First-principles data

Formula & Symmetry & Functional & Remark & Highest optical phonon frequency at Γ [cm-1] \\
\hline
KSbS$_2$ & No. 15 & r2SCAN+rVV10 & without LO-TO splitting & 331 \\